Calculated properties

copper silver vanadium telluride (CuAg$_{2}$VTe$_{4}$) (P$\bar{4}$2m) by DFT (r2SCAN) => ρ 5.780 g cm⁻³, average nearest-neighbor distance 2.593 Å, lattice parameter a 6.355 Å, c-axis lattice parameter 5.980 Å, average bond length from Cu to its 4 closest atoms 2.537 Å, average bond length from Ag to its 4 closest atoms 2.733 Å